Simulation summary

compound  symmetry  system  method  result  experiment
C15 W₂Zr  -  -  DFT-PBE  density 13.58 g/cm^3; decomposition energy (negative if stable) -145 meV/atom; cohesion energy 7.81 eV/atom; density of states at the Fermi level 0.44 per eV per atom  density 14.31 g/cm³ (Cu2Mg type)
ErPt2Si2  I4/mmm  (100) surface  DFT-r2SCAN  work function 4.57 eV  -